DFT results

Task: estimate the HSE06 hybrid DFT result for MgSiTeO6 (#149).
Answer: net magnetic moment μ 0.0 μB/atom